First-principles data

[harmonic transition-state theory on rev-vdW-DF2] SiN* + * → N* + Si* on Al/Sc-terminated Al3Sc(111), with * a surface site (remark: this method missed its lab check on barriers): log10 k_fwd (s⁻¹) at 200 °C = 3.6, log10 k_fwd (s⁻¹) at 300 °C = 5.2, log10 k_fwd (s⁻¹) at 400 °C = 6.3, log10 k_b (s⁻¹ per site, unit coverages) at 300 °C = 4.0
[harmonic transition-state theory on RPBE//rev-vdW-DF2] *AlHCl2 → *AlCl2 + *H on theta-CuAl2(001) (Al-terminated): log10 k_fwd (s⁻¹) at 200 °C = 8.8, log10 k_fwd (s⁻¹) at 300 °C = 9.6, log10 k_fwd (s⁻¹) at 400 °C = 10.2, log10 k_b (s⁻¹ per site, unit coverages) at 300 °C = 10.2, log₁₀ of the surface reaction probability per collision from the gas phase at 300 °C = 0.0